Relaxed structures from a DFT study of interstitial C near the interface of SiO2 on the polar faces of 4H-SiC (model 3)

They can include metastable forms and reference structures, such as a clean host or a free molecule. Learned potentials proposed many of the starting structures, and made any amorphous part.

A periodic cell (C92H8O62Si119, charge -1, net moment 1 μB), relaxed in r2SCAN:
281
Lattice="11.0972 0 0 -0.4268 11.089 0 -0.2774 0.1456 26.3739" pbc="T T T"
C 3.307 7.452 0.522
C 4.141 4.483 0.585
C 0.047 0.05 0.725
C 8.043 0.78 0.668
C 5.041 1.514 0.691
C 1.966 2.183 0.731
C 10.139 3.005 0.729
C 7.148 3.753 0.671
C 1.166 5.214 0.733
C 6.334 6.695 0.742
C 0.341 8.164 0.737
C 5.518 9.633 0.657
C 9.312 5.959 0.786
C 8.517 8.979 0.802
C 2.428 10.401 0.794
Si 3.724 2.74 1.225
Si 2.883 5.726 1.245
Si 9.785 1.256 1.282
Si 6.746 2.016 1.309
Si 0.736 3.494 1.337
Si 8.862 4.237 1.322
Si 5.864 4.972 1.296
Si 8.046 7.199 1.336
Si 5.028 7.923 1.278
Si 2.061 8.628 1.287
Si 4.192 10.872 1.271
Si -0.088 6.459 1.358
Si 10.239 9.435 1.38
Si 7.18 10.175 1.368
Si 1.643 0.537 1.597
C 2.091 8.618 3.121
C 9.734 1.275 3.207
C 6.73 2.014 3.196
C 3.728 2.747 3.157
C 0.75 3.499 3.224
C 8.863 4.237 3.214
C 5.873 4.969 3.185
C 2.905 5.71 3.156
C -0.082 6.468 3.244
C 8.032 7.215 3.223
C 5.031 7.923 3.175
C 10.172 9.417 3.243
C 7.165 10.162 3.233
C 4.167 10.874 3.189
C 1.623 0.543 3.378
Si 6.29 0.288 3.843
Si 8.44 2.51 3.837
Si 5.436 3.247 3.811
Si 2.463 3.989 3.816
Si 7.587 5.478 3.83
Si 4.596 6.203 3.815
Si 1.642 6.948 3.838
Si 6.735 8.429 3.836
Si 3.741 9.139 3.824
Si 3.327 1.027 3.878
Si 0.315 1.783 3.924
Si 10.576 4.75 3.855
Si 9.748 7.717 3.873
Si 0.789 9.853 3.863
Si 8.891 10.653 3.892
C 1.147 9.456 5.544
C 6.218 0.313 5.739
C 8.399 2.548 5.737
C 5.424 3.255 5.717
C 2.466 3.972 5.729
C 7.578 5.495 5.732
C 4.606 6.198 5.722
C 1.669 6.844 5.75
C 6.744 8.426 5.738
C 3.836 9.123 5.74
C 3.26 1.031 5.777
C 0.239 1.966 5.792
C 10.551 4.821 5.753
C 9.729 7.769 5.773
C 0.192 10.462 5.772
C 8.681 10.722 5.772
Si 6.697 2.027 6.345
Si 5.873 4.978 6.344
Si 9.668 1.326 6.38
Si 3.726 2.751 6.365
Si 0.729 3.613 6.388
Si 8.858 4.271 6.352
Si 2.922 5.66 6.37
Si -0.08 6.528 6.377
Si 8.028 7.219 6.363
Si 5.07 7.906 6.365
Si 7.053 10.174 6.375
Si 4.11 10.877 6.373
Si 1.486 0.752 6.452
Si 2.235 8.476 6.45
Si 9.944 9.536 6.452
C 6.708 2.022 8.236
C 8.867 4.261 8.243
C 5.864 4.984 8.24
C 1.593 0.593 8.337
C 9.699 1.297 8.266
C 3.728 2.774 8.258
C 0.756 3.545 8.29
C 2.892 5.718 8.276
C -0.088 6.494 8.279
C 8.011 7.209 8.258
C 5.015 7.925 8.268
C 2.051 8.66 8.323
C 10.109 9.432 8.337
C 7.125 10.144 8.274
C 4.144 10.889 8.265
Si 7.154 3.755 8.838
Si 10.972 0.074 8.933
Si 7.993 0.786 8.865
Si 4.991 1.534 8.872
Si 2.035 2.309 8.942
Si 10.141 3.018 8.878
Si 4.156 4.486 8.894
Si 1.18 5.259 8.921
Si 9.301 5.992 8.881
Si 6.311 6.71 8.875
Si 3.318 7.427 8.947
Si 0.318 8.211 8.932
Si 8.418 8.921 8.941
Si 5.424 9.656 8.893
Si 2.442 10.412 8.906
C 7.991 0.775 10.745
C 7.156 3.759 10.708
C 4.984 1.537 10.764
C 10.142 3.003 10.765
C 4.143 4.492 10.795
C 1.171 5.257 10.828
C 9.313 5.993 10.775
C 6.313 6.717 10.76
C 5.425 9.652 10.784
C 2.44 10.413 10.815
C 10.969 0.077 10.855
C 2.037 2.307 10.852
C 3.298 7.432 10.856
C 0.327 8.223 10.869
C 8.435 8.911 10.857
Si 6.711 2.026 11.291
Si 8.873 4.255 11.318
Si 5.87 4.989 11.319
Si 1.594 0.57 11.444
Si 9.656 1.302 11.433
Si 0.731 3.531 11.425
Si 8.016 7.164 11.449
Si 5.019 7.922 11.406
Si 7.138 10.145 11.4
Si 4.155 10.895 11.397
Si 3.755 2.786 11.479
Si 2.868 5.705 11.489
Si -0.093 6.493 11.469
Si 2.04 8.705 11.495
Si 10.137 9.448 11.52
C 6.706 2.008 13.105
C 8.897 4.266 13.144
C 5.85 4.996 13.139
C 1.597 0.6 13.334
C 0.7 3.531 13.31
C 5.022 7.891 13.284
C 7.127 10.123 13.279
C 4.178 10.893 13.286
C 9.603 1.312 13.366
C -0.071 6.5 13.396
C 8.019 7.12 13.382
C 2.072 8.732 13.441
C 3.786 2.792 13.466
C 2.86 5.684 13.455
C 10.144 9.472 13.493
Si 6.31 0.345 13.782
Si 3.35 1.034 13.928
Si 0.23 1.806 13.853
Si 8.275 2.665 13.869
Si 5.641 3.31 13.905
Si 10.505 4.772 13.896
Si 7.53 5.276 13.897
Si 4.627 6.149 13.876
Si 6.733 8.364 13.861
Si 1.643 7.005 14.044
Si 9.708 7.696 14.03
Si 3.845 9.171 13.974
Si 8.767 10.674 14.009
Si 2.381 3.924 14.057
Si 0.796 10.003 14.076
C 7.158 3.737 15.124
O 6.425 0.564 15.402
O 0.086 1.869 15.469
O 10.206 4.836 15.532
O 4.852 5.951 15.491
H 9.694 7.661 15.514
O 6.695 8.266 15.49
O 3.413 0.856 15.554
O 4.212 9.154 15.613
O 8.443 10.691 15.648
O 2.043 3.643 15.696
O 1.765 7.199 15.686
O 1.003 10.249 15.727
H 7.166 3.727 16.209
Si 1.007 2.649 16.535
Si 5.535 8.757 16.508
Si 7.092 11.114 16.461
Si 2.391 0.172 16.602
Si 10.509 4.883 17.114
Si 4.707 6.054 17.086
Si 1.861 6.753 17.236
O 6.284 9.964 17.297
O 1.696 1.447 17.356
O 7.892 1.216 17.469
O -0.006 3.428 17.529
O 0.588 5.869 17.522
O 3.173 5.867 17.503
O 5.197 7.544 17.525
O 5.514 4.872 17.813
O 2.724 10.529 17.813
O 9.319 5.492 18.036
O 1.832 7.856 18.419
Si 7.598 1.672 18.968
O 7.042 3.188 19.028
Si 5.727 4.109 19.219
O 10.513 7.647 19.431
Si 2.592 10.524 19.425
Si 9.635 6.264 19.455
O 4.471 3.174 19.635
O 6.524 0.686 19.694
Si 0.918 8.215 19.721
O 8.997 1.602 19.78
O 1.168 9.826 19.844
O 3.847 9.61 19.911
O 8.188 6.668 20.026
O 3.08 0.93 20.061
O 5.98 5.223 20.359
O 10.436 5.167 20.358
O 5.907 7.881 20.5
Si 3.851 2.175 20.765
Si 6.781 6.557 20.8
Si 4.792 8.929 21.034
O 1.37 7.61 21.164
Si 6.282 0.601 21.309
Si 9.06 1.681 21.389
O 5.031 1.546 21.683
O 2.907 3.029 21.748
O 9.423 3.18 21.825
Si 10.361 4.488 21.825
O 5.582 10.158 21.755
O 10.132 0.644 21.988
O 7.609 1.233 21.983
O 3.833 8.1 22.021
O 2.803 5.672 22.058
Si 2.487 7.249 22.283
O 7.108 6.396 22.379
O 0.696 4.138 22.454
Si 2.301 4.24 22.624
O 9.638 5.56 22.769
O 8.758 9.622 23.237
Si 8.256 5.997 23.439
Si 9.515 11.046 23.436
O 2.046 7.561 23.84
O -0.11 11.029 24.091
O 2.724 4.179 24.196
O 8.679 7.277 24.308
O 9.04 0.817 24.449
Si 8.063 8.739 24.408
O 7.766 4.908 24.492
O 6.456 8.613 24.483
O 5.294 4.083 24.595
O 3.98 9.094 24.65
O 7.181 2.421 24.656
O 4.129 6.375 24.697
O 5.974 11.099 24.654
Si 3.217 7.696 25.019
Si 3.945 4.802 25.096
Si 7.611 0.979 25.195
Si 6.773 3.858 25.199
Si 5.396 9.667 25.178
Si 0.83 0.411 25.546
O 1.351 1.993 25.677
O 1.77 10.589 25.74
O 8.521 9.451 25.771
H 4.772 1.643 25.966
H 9.894 3.172 26.004
H 0.828 5.356 26.008
H 6.083 6.832 26.021
H 0.023 8.304 26.014
H 9.071 6.116 26.072

A periodic cell (C92H8O62Si119, charge -1, net moment 1 μB), relaxed in r2SCAN:
281
Lattice="11.0972 0 0 -0.4268 11.089 0 -0.2774 0.1456 26.3739" pbc="T T T"
C 4.123 4.487 0.589
C 3.264 7.481 0.583
C 0.036 0.052 0.727
C 8.032 0.784 0.667
C 5.031 1.519 0.692
C 1.96 2.177 0.737
C 10.128 3.01 0.727
C 7.137 3.76 0.67
C 1.161 5.207 0.712
C 6.294 6.698 0.714
C 5.507 9.638 0.67
C 9.296 5.961 0.768
C 0.328 8.172 0.772
C 8.503 8.981 0.787
C 2.413 10.404 0.834
Si 3.714 2.744 1.225
Si 9.775 1.261 1.274
Si 6.739 2.023 1.308
Si 0.729 3.491 1.329
Si 8.851 4.245 1.325
Si 5.847 4.977 1.294
Si 2.864 5.729 1.257
Si -0.096 6.443 1.338
Si 8.011 7.2 1.297
Si 5.007 7.93 1.292
Si 4.186 10.878 1.28
Si 2.017 8.654 1.377
Si 10.219 9.445 1.392
Si 7.175 10.176 1.368
Si 1.621 0.538 1.613
C 9.732 1.274 3.198
C 6.731 2.017 3.196
C 3.725 2.753 3.151
C 0.753 3.488 3.219
C 8.857 4.241 3.218
C 5.86 4.97 3.177
C 2.894 5.719 3.164
C -0.057 6.424 3.201
C 7.991 7.221 3.157
C 5.001 7.933 3.187
C 10.16 9.426 3.248
C 7.164 10.16 3.24
C 4.171 10.882 3.195
C 2.031 8.662 3.263
C 1.616 0.534 3.399
Si 6.306 0.291 3.844
Si 8.446 2.511 3.834
Si 5.436 3.249 3.809
Si 2.463 3.994 3.817
Si 7.577 5.488 3.836
Si 4.588 6.201 3.82
Si 6.727 8.415 3.824
Si 3.343 1.042 3.876
Si 0.321 1.787 3.899
Si 10.572 4.74 3.857
Si 1.617 6.935 3.87
Si 9.766 7.625 3.856
Si 3.737 9.161 3.855
Si 8.891 10.638 3.863
Si 0.745 9.871 3.961
C 9.318 7.083 5.555
C 10.373 8.032 5.648
C 6.322 0.28 5.74
C 8.447 2.51 5.734
C 5.426 3.213 5.714
C 2.481 3.985 5.73
C 7.465 5.356 5.735
C 4.608 6.194 5.725
C 6.685 8.418 5.733
C 3.367 1.06 5.766
C 0.34 1.785 5.785
C 10.611 4.71 5.75
C 1.717 6.915 5.759
C 3.745 9.173 5.752
C 0.873 10.014 5.832
C 8.889 10.654 5.767
Si 6.734 2.011 6.342
Si 8.867 4.253 6.34
Si 1.672 0.606 6.41
Si 9.723 1.294 6.378
Si 3.752 2.762 6.365
Si 0.777 3.502 6.381
Si 5.82 4.915 6.351
Si 2.932 5.696 6.374
Si -0.009 6.46 6.357
Si 7.794 7.064 6.403
Si 4.994 7.929 6.362
Si 2.05 8.672 6.398
Si 7.178 10.125 6.363
Si 4.188 10.889 6.375
Si 10.284 9.587 6.47
C 6.726 2.017 8.233
C 8.873 4.252 8.234
C 5.85 4.973 8.249
C 1.619 0.573 8.315
C 9.723 1.29 8.264
C 3.739 2.771 8.258
C 0.77 3.516 8.28
C 2.89 5.717 8.276
C -0.094 6.487 8.26
C 7.984 7.198 8.272
C 5.004 7.929 8.263
C 2.038 8.678 8.299
C 10.157 9.457 8.342
C 7.16 10.139 8.257
C 4.169 10.89 8.265
Si 7.158 3.753 8.834
Si 8.015 0.783 8.859
Si 5.009 1.535 8.872
Si 2.049 2.292 8.932
Si 10.15 3.014 8.872
Si 4.151 4.483 8.903
Si 1.177 5.247 8.904
Si 9.297 5.985 8.858
Si 6.288 6.704 8.888
Si 3.303 7.437 8.921
Si 0.332 8.204 8.934
Si 8.444 8.919 8.906
Si 5.447 9.653 8.881
Si 2.462 10.406 8.916
Si 11.001 0.085 8.956
C 8.006 0.772 10.739
C 7.162 3.757 10.705
C 4.997 1.537 10.763
C 2.049 2.297 10.845
C 10.149 3.001 10.759
C 4.144 4.489 10.799
C 1.173 5.249 10.814
C 9.317 5.99 10.761
C 6.308 6.713 10.765
C 3.297 7.436 10.84
C 8.456 8.908 10.833
C 5.444 9.651 10.774
C 2.456 10.411 10.819
C -0.109 0.081 10.865
C 0.337 8.216 10.868
Si 6.725 2.025 11.288
Si 8.881 4.255 11.31
Si 5.873 4.984 11.319
Si 9.668 1.303 11.434
Si 0.74 3.524 11.416
Si 8.023 7.163 11.434
Si 5.019 7.922 11.399
Si 7.157 10.14 11.387
Si 4.173 10.893 11.395
Si 1.612 0.567 11.452
Si 3.763 2.782 11.479
Si 2.869 5.706 11.479
Si -0.09 6.486 11.461
Si 2.048 8.701 11.495
Si 10.15 9.444 11.514
C 6.718 2.006 13.102
C 8.906 4.265 13.138
C 5.857 4.992 13.138
C 1.611 0.597 13.338
C 0.71 3.527 13.303
C 5.027 7.891 13.276
C 7.142 10.118 13.268
C 4.192 10.89 13.284
C 9.613 1.31 13.364
C 2.864 5.685 13.447
C -0.063 6.496 13.389
C 8.028 7.119 13.37
C 2.081 8.73 13.44
C 3.795 2.788 13.466
C 10.155 9.469 13.487
Si 6.325 0.341 13.777
Si 3.365 1.031 13.93
Si 0.241 1.804 13.85
Si 8.286 2.664 13.867
Si 5.651 3.307 13.904
Si 10.514 4.769 13.891
Si 7.539 5.275 13.89
Si 4.632 6.148 13.87
Si 6.741 8.361 13.85
Si 1.649 7.003 14.042
Si 9.715 7.692 14.021
Si 3.854 9.169 13.972
Si 8.779 10.669 14.004
Si 2.39 3.923 14.052
Si 0.807 10.001 14.076
C 7.17 3.736 15.121
O 6.443 0.558 15.398
O 0.093 1.871 15.466
O 10.216 4.835 15.527
O 4.85 5.953 15.486
H 9.701 7.657 15.506
O 6.704 8.262 15.48
O 3.428 0.85 15.556
O 4.222 9.151 15.611
O 8.458 10.684 15.643
O 2.05 3.645 15.691
O 1.768 7.198 15.685
O 1.013 10.249 15.728
H 7.18 3.729 16.206
Si 1.014 2.652 16.532
Si 5.547 8.753 16.502
Si 7.108 11.108 16.459
Si 2.4 0.172 16.602
Si 10.514 4.884 17.111
Si 4.711 6.054 17.081
Si 1.863 6.757 17.237
O 6.298 9.957 17.292
O 1.706 1.451 17.351
O 7.909 1.207 17.471
O 0 3.43 17.526
O 0.592 5.87 17.522
O 3.178 5.875 17.506
O 5.211 7.54 17.52
O 5.516 4.867 17.802
O 2.728 10.531 17.817
O 9.32 5.495 18.029
O 1.828 7.858 18.423
Si 7.606 1.669 18.967
O 7.046 3.184 19.016
Si 5.73 4.104 19.207
O 10.508 7.649 19.43
Si 2.587 10.528 19.429
Si 9.628 6.267 19.45
O 4.474 3.167 19.619
O 6.53 0.685 19.692
Si 0.912 8.22 19.723
O 9.001 1.608 19.787
O 1.16 9.832 19.84
O 3.839 9.613 19.922
O 8.178 6.672 20.017
O 3.072 0.936 20.064
O 5.977 5.218 20.348
O 10.427 5.169 20.354
O 5.887 7.872 20.517
Si 3.851 2.181 20.758
Si 6.774 6.551 20.799
Si 4.781 8.932 21.048
O 1.359 7.625 21.171
Si 6.281 0.604 21.307
Si 9.057 1.692 21.396
O 5.029 1.549 21.676
O 2.918 3.054 21.737
O 9.412 3.193 21.831
Si 10.359 4.497 21.823
O 5.582 10.162 21.756
O 10.132 0.661 22.003
O 7.606 1.239 21.984
O 3.816 8.123 22.047
O 2.787 5.699 22.088
Si 2.466 7.276 22.306
O 0.696 4.136 22.445
O 7.107 6.379 22.374
Si 2.299 4.251 22.625
O 9.65 5.579 22.766
O 8.732 9.639 23.235
Si 8.261 5.996 23.436
Si 9.5 11.055 23.446
O 2.004 7.605 23.857
O -0.126 11.014 24.107
O 2.722 4.172 24.196
O 8.661 7.285 24.301
O 9.024 0.84 24.449
Si 8.045 8.748 24.405
O 7.792 4.889 24.482
O 6.439 8.614 24.492
O 5.296 4.157 24.593
O 7.127 2.421 24.659
O 4.053 6.404 24.738
O 3.955 9.108 24.68
O 5.961 11.096 24.659
Si 3.923 4.821 25.106
Si 3.156 7.734 25.058
Si 7.591 0.987 25.194
Si 6.766 3.874 25.198
Si 5.382 9.668 25.192
Si 0.824 0.391 25.559
O 1.367 1.966 25.683
O 8.518 9.467 25.761
O 1.748 10.545 25.778
H 4.764 1.644 25.968
H 9.881 3.182 26.002
H 0.849 5.326 25.986
H 5.997 6.83 25.994
H 0.063 8.34 26.048
H 9.063 6.094 26.054

A periodic cell (C92H8O62Si119, charge -2), relaxed in r2SCAN:
281
Lattice="11.0972 0 0 -0.4268 11.089 0 -0.2774 0.1456 26.3739" pbc="T T T"
C 4.122 4.493 0.591
C 3.273 7.477 0.56
C 0.034 0.054 0.74
C 8.03 0.787 0.673
C 5.028 1.522 0.695
C 1.952 2.185 0.735
C 10.126 3.012 0.732
C 7.135 3.762 0.675
C 1.149 5.225 0.738
C 6.309 6.705 0.742
C 5.503 9.64 0.663
C 9.299 5.968 0.791
C 0.329 8.178 0.777
C 8.503 8.986 0.807
C 2.413 10.409 0.816
Si 3.709 2.747 1.233
Si 9.775 1.262 1.294
Si 6.734 2.023 1.318
Si 0.725 3.501 1.341
Si 8.852 4.244 1.331
Si 5.847 4.981 1.303
Si 2.862 5.738 1.262
Si 8.025 7.204 1.34
Si 5.006 7.934 1.295
Si 4.178 10.88 1.284
Si -0.103 6.468 1.379
Si 2.032 8.657 1.365
Si 10.22 9.445 1.414
Si 7.166 10.18 1.375
Si 1.632 0.542 1.619
C 9.729 1.277 3.21
C 6.724 2.02 3.199
C 3.723 2.76 3.157
C 0.743 3.507 3.223
C 8.852 4.24 3.217
C 5.856 4.974 3.185
C 2.885 5.726 3.163
C 8.004 7.212 3.216
C 5.006 7.933 3.186
C 2.051 8.665 3.214
C 7.144 10.163 3.232
C 4.161 10.885 3.195
C -0.097 6.476 3.255
C 10.131 9.424 3.258
C 1.626 0.544 3.391
Si 6.283 0.292 3.849
Si 8.44 2.508 3.845
Si 5.43 3.252 3.815
Si 2.456 3.999 3.822
Si 7.57 5.477 3.834
Si 4.578 6.21 3.823
Si 6.715 8.429 3.841
Si 3.723 9.157 3.848
Si 3.325 1.04 3.881
Si 0.322 1.788 3.929
Si 10.568 4.755 3.865
Si 1.618 6.965 3.879
Si 9.715 7.711 3.893
Si 8.865 10.651 3.896
Si 0.694 9.864 4.017
C 6.238 0.302 5.741
C 8.419 2.52 5.739
C 5.437 3.255 5.718
C 2.476 3.961 5.732
C 7.554 5.459 5.731
C 4.598 6.198 5.727
C 6.703 8.416 5.737
C 0.763 9.157 5.697
C 0.278 10.577 5.729
C 3.32 1.056 5.776
C 0.26 1.974 5.792
C 10.548 4.814 5.756
C 1.674 6.8 5.762
C 9.62 7.684 5.762
C 3.774 9.146 5.755
C 8.722 10.66 5.761
Si 6.713 2.018 6.34
Si 8.861 4.253 6.345
Si 5.866 4.971 6.343
Si 1.563 0.795 6.444
Si 9.708 1.269 6.362
Si 3.75 2.759 6.364
Si 0.731 3.617 6.382
Si 2.921 5.647 6.374
Si -0.102 6.545 6.36
Si 7.973 7.185 6.356
Si 5.028 7.92 6.364
Si 2.153 8.479 6.438
Si 10.114 9.446 6.371
Si 7.086 10.153 6.36
Si 4.128 10.882 6.377
C 6.722 2.02 8.235
C 8.876 4.255 8.239
C 5.87 4.983 8.243
C 1.623 0.602 8.335
C 9.717 1.287 8.253
C 3.744 2.778 8.261
C 0.768 3.545 8.287
C 2.903 5.715 8.282
C -0.083 6.495 8.271
C 8.009 7.202 8.254
C 5.02 7.925 8.269
C 2.075 8.662 8.329
C 10.151 9.429 8.291
C 7.142 10.139 8.262
C 4.163 10.892 8.269
Si 8.013 0.78 8.849
Si 7.164 3.754 8.83
Si 10.997 0.064 8.89
Si 5.007 1.535 8.868
Si 2.05 2.313 8.938
Si 10.154 3.01 8.861
Si 4.166 4.488 8.896
Si 1.186 5.263 8.909
Si 9.31 5.992 8.865
Si 6.317 6.711 8.87
Si 3.327 7.431 8.941
Si 0.337 8.214 8.905
Si 8.454 8.923 8.895
Si 5.443 9.654 8.883
Si 2.461 10.41 8.9
C 8.007 0.774 10.735
C 7.169 3.759 10.705
C -0.107 0.075 10.835
C 4.999 1.538 10.764
C 10.156 3.001 10.756
C 4.157 4.492 10.798
C 1.183 5.257 10.823
C 9.326 5.991 10.766
C 6.325 6.717 10.758
C 8.46 8.912 10.831
C 5.444 9.652 10.779
C 2.458 10.414 10.815
C 2.054 2.31 10.852
C 3.313 7.43 10.857
C 0.344 8.221 10.861
Si 6.729 2.025 11.281
Si 8.889 4.255 11.305
Si 5.885 4.989 11.313
Si 1.609 0.569 11.431
Si 9.676 1.297 11.413
Si 0.744 3.531 11.415
Si 8.033 7.168 11.428
Si 5.033 7.922 11.398
Si 7.16 10.143 11.38
Si 4.172 10.894 11.389
Si 3.77 2.786 11.474
Si 2.88 5.706 11.481
Si -0.079 6.495 11.455
Si 2.054 8.703 11.485
Si 10.158 9.448 11.497
C 6.724 2.007 13.099
C 8.914 4.266 13.136
C 5.865 4.996 13.136
C 1.613 0.599 13.329
C 0.715 3.531 13.306
C 5.038 7.892 13.28
C 7.146 10.121 13.267
C 4.195 10.892 13.284
C 9.62 1.31 13.354
C -0.056 6.501 13.389
C 8.037 7.122 13.37
C 2.087 8.731 13.44
C 3.802 2.791 13.467
C 2.873 5.685 13.454
C 10.161 9.473 13.482
Si 6.329 0.343 13.771
Si 0.245 1.805 13.841
Si 6.751 8.364 13.848
Si 3.366 1.033 13.921
Si 8.294 2.664 13.858
Si 5.657 3.309 13.899
Si 10.521 4.774 13.886
Si 7.547 5.278 13.885
Si 4.641 6.15 13.868
Si 1.654 7.005 14.037
Si 9.724 7.698 14.016
Si 3.86 9.171 13.968
Si 8.786 10.673 13.995
Si 2.396 3.924 14.05
Si 0.81 10.003 14.065
C 7.178 3.737 15.117
O 6.442 0.559 15.395
O 0.097 1.868 15.461
O 10.226 4.842 15.527
O 4.862 5.955 15.488
H 9.711 7.664 15.502
O 6.716 8.267 15.481
O 3.426 0.854 15.552
O 4.229 9.15 15.612
O 8.463 10.693 15.639
O 2.054 3.645 15.695
O 1.768 7.195 15.687
O 1.013 10.249 15.723
H 7.189 3.729 16.203
Si 7.112 11.111 16.45
Si 1.016 2.649 16.525
Si 5.556 8.756 16.498
Si 2.399 0.172 16.594
Si 10.523 4.884 17.108
Si 4.721 6.059 17.078
Si 1.87 6.755 17.235
O 6.306 9.961 17.29
O 1.705 1.448 17.35
O 7.907 1.21 17.469
O 0.001 3.425 17.523
O 0.605 5.861 17.535
O 3.189 5.882 17.51
O 5.224 7.543 17.521
O 5.522 4.869 17.804
O 2.729 10.533 17.812
O 9.33 5.494 18.029
O 1.832 7.859 18.42
Si 7.605 1.667 18.965
O 7.047 3.183 19.023
Si 5.732 4.105 19.209
Si 9.635 6.266 19.449
O 10.513 7.65 19.43
Si 2.59 10.529 19.422
O 4.475 3.171 19.624
O 6.527 0.684 19.691
Si 0.918 8.219 19.721
O 9 1.599 19.786
O 1.164 9.832 19.838
O 3.843 9.615 19.916
O 8.183 6.671 20.013
O 3.074 0.936 20.058
O 5.981 5.221 20.349
O 10.431 5.171 20.358
O 5.898 7.877 20.506
Si 3.849 2.181 20.759
Si 6.78 6.554 20.797
Si 4.786 8.93 21.04
O 1.366 7.622 21.167
Si 6.28 0.603 21.306
Si 9.057 1.685 21.396
O 5.026 1.546 21.675
O 2.913 3.047 21.738
O 9.418 3.186 21.823
Si 10.359 4.494 21.827
O 5.584 10.161 21.75
O 10.125 0.649 22.003
O 7.601 1.244 21.98
O 3.824 8.11 22.029
O 2.79 5.689 22.072
Si 2.475 7.266 22.301
O 0.696 4.136 22.447
O 7.11 6.383 22.371
Si 2.3 4.249 22.629
O 9.642 5.569 22.77
O 8.734 9.633 23.242
Si 8.255 5.995 23.442
Si 9.498 11.052 23.455
O 2.018 7.592 23.847
O -0.13 11.024 24.111
O 2.722 4.178 24.196
O 8.662 7.284 24.3
O 9.015 0.837 24.447
Si 8.042 8.745 24.415
O 7.776 4.894 24.485
O 6.435 8.615 24.484
O 5.29 4.136 24.594
O 7.136 2.423 24.659
O 4.075 6.397 24.718
O 3.959 9.105 24.66
O 5.962 11.098 24.655
Si 3.927 4.821 25.112
Si 3.174 7.725 25.052
Si 7.588 0.988 25.205
Si 6.76 3.869 25.207
Si 5.379 9.67 25.192
Si 0.817 0.402 25.57
O 1.347 1.982 25.679
O 8.507 9.454 25.772
O 1.749 10.566 25.76
H 4.759 1.648 25.97
H 9.88 3.176 26.007
H 0.811 5.373 26.013
H 6.047 6.843 26.021
H 9.069 6.122 26.077
H 0.04 8.331 26.053
